{"formula": "hexagonal GaN", "case": "defect pair of F replacing N and Fe replacing Ga, charge +2, spin 5/2, about Cs symmetry, nucleus: N with 1 Fe at 1.92 Å and 3 Ga at 1.95 to 1.97 Å, 1.92 Å from the atom with the most spin", "xc": "DD-PBE0 on HSE06 geometries", "isotropic ¹⁴N hyperfine coupling a [MHz]": 4.45, "axial ¹⁴N hyperfine coupling b (A∥ = a + 2b) [MHz]": 0.94, "quadrupole coupling eQVzz/h of ¹⁴N [MHz]": -0.65, "net spin on the atom (in its Voronoi cell) [electrons]": 0.204}
{"formula": "pristine Ir(111)", "case": "band of the antisymmetric Ir-N stretch of NH2 bonded to two Ir (2 modes per cell) at the reacting site after the step N2H4 → NH2* + NH2* (N2H4 dissociates at its N-N bond), 1.0 nm² surface cell", "xc": "rev-vdW-DF2", "remark": "such values missed their lab check in r2SCAN+rVV10; the product may have lower forms", "harmonic wavenumber (intensity-weighted mean) [cm-1]": 375}
{"formula": "one C atom on free-standing monolayer H-phase WS2 with the closest cross-face pair of S vacancies", "case": "landing-site geometry", "xc": "r2SCAN+rVV10", "distance from the sheet's mid-plane [Å]": 0.69, "Bader charge of C [e]": -1.27, "magnetic moment in the PAW sphere of C [μB]": 0.00, "shortest distance from the guest C to the sheet's W [Å]": 1.97, "largest displacement of an atom of the sheet [Å]": 0.21, "net spin moment [μB]": 0.00}
{"formula": "indium zinc oxide (amorphous, 1 In per 5 Zn)", "case": "O atom (bonded to 2 In and 2 Zn; 3.66 Å from the defect) at an O vacancy (charge +2; the missing O was bonded to 4 Zn; nearest metals Zn at 1.9 Å, Zn at 2.0 Å, Zn at 2.1 Å, Zn at 2.9 Å and Zn at 3.3 Å)", "xc": "r2SCAN", "remark": "not checked against measurements; a learned potential made the glass; without the cell's charged background, about 0.2 eV higher per unit of positive charge; with the core hole its sign may differ", "initial-state O 1s binding-energy shift (relative to its element's mean in the defect-free film) [eV]": -0.64, "initial-state O 1s binding-energy shift (relative to the same atom without the defect) [eV]": 0.09}
{"formula": "alpha-Al2O3", "sg": "R-3c", "case": "Ta replacing Al, μ_tot(q = -3) = 1 μB, μ_tot(q = -4) = 0 μB, q = -3 in a metastable atomic configuration", "xc": "HISS", "remark": "one charge is never the lowest (negative U); an unsure charge correction; such barriers missed their lab check, and real ones can be far lower", "classical capture barrier from the configuration-coordinate curves (electron capture at charge -3) [eV]": 0.05, "Marcus capture barrier (electron capture at charge -3) [eV]": 0.04}
{"formula": "MgAl2O4 spinel", "sg": "Fd-3m", "case": "interstitial Pt, in the growth that favours it most, with chemical potentials relative to the elements of 0 eV for Pt", "xc": "r2SCAN with HSE06 band edges", "remark": "a lower state may be missing; an unsure finite-size correction; the guest may have taken a host atom's site; not checked against measurements", "formation energy with Fermi level at valence band top (charge +4) [eV]": -2.84}
{"formula": "the reaction Ti(CH3)Cl3* → TiCl3* + CH3* on Si-terminated C54-TiSi2(111) precovered with 10.3 Cl per nm²", "case": "1.36 nm² cell", "xc": "RPBE//rev-vdW-DF2", "remark": "the layer has a lower arrangement that the search missed; the surface itself rearranges; counts from the reactant's rearranged layer; may include a further rebuilding of the surface", "energy of the transition state relative to the gas-phase reactant [eV]": 1.52}
{"formula": "solid Mn(C13H19)(CO)2 (C13H19 has SMILES C=CCCc1c(C)c(C)c(C)[c-]1C)", "case": "molecular crystal, sp. gr. P21/c, Z(primitive) = 4, assumed isotypic with the Re analogue", "xc": "rev-vdW-DF2", "density [g/cm³]": 1.470, "lattice constant along the unique axis [Å]": 13.647}
{"formula": "hydroxylated β-Ga2O3(010) surface with 5.8 terminal and 5.8 bridging OH groups per nm²", "case": "C atom (in C2H6GaO3; bonded to 3 H and Ga) of the adsorbed product of the step O-GaMe2* + O3 → O-GaMe(OOOMe)* (earlier: GaMe3 binds at O-H and loses Me as CH4), at a coverage of 0.73/nm²", "xc": "r2SCAN ΔSCF on r2SCAN+rVV10 geometries", "remark": "not checked against measurements; the product may have lower forms", "core-level C 1s binding-energy shift (relative to C bonded to 3 H and Ga in gaseous GaMe3) [eV]": -0.08, "initial-state part of the C 1s shift (relative to C bonded to 3 H and Ga in gaseous GaMe3) [eV]": 0.90, "final-state (screening) part of the C 1s shift (relative to C bonded to 3 H and Ga in gaseous GaMe3) [eV]": -0.98}
{"formula": "amorphous organosilicate dielectric (SiCOH) averaging 0.33 methyl groups per silicon atom (simulated as Si30C10O55H30)", "case": "reaction Si-O + H2S → Si-SH + H-O of one molecule with one Si-O bond, for a single site chosen for its low-energy product, bond length 1.63 Å, the Si under attack bound to 3 O and 1 C and the departing O to 2 Si at 151° to that bond", "xc": "rev-vdW-DF2 on r2SCAN+rVV10 geometries", "remark": "the same calculation in r2SCAN+rVV10 missed its lab check on reaction energies; the glass is a bond-switching model", "reaction energy (from the free gas and the empty glass, negative if favourable) [eV]": -0.05}
{"formula": "the reaction NH3* + Cl* → NH2* + HCl* on Al-terminated Ni2Al3(10-11)", "xc": "harmonic transition-state theory on optB88-vdW//rev-vdW-DF2", "remark": "the same calculation in rev-vdW-DF2 missed its lab check on barriers; a lower minimum lies just before the saddle", "log10 of the forward rate constant in s⁻¹ (200 °C, per site at unit coverages)": -3.6, "log10 of the forward rate constant in s⁻¹ (300 °C, per site at unit coverages)": -0.9, "log10 of the forward rate constant in s⁻¹ (400 °C, per site at unit coverages)": 1.0}
{"formula": "N2 adsorbed on Mo(110) precovered with 2.7 CH2CHCH2 per nm²", "case": "1.12 nm² cell", "xc": "RPBE//rev-vdW-DF2", "remark": "the same calculation in rev-vdW-DF2 missed its lab check on clean surfaces", "adsorption energy (negative if bound) [eV]": -0.81, "change in adsorption energy from the clean surface (positive if weaker) [eV]": -0.03}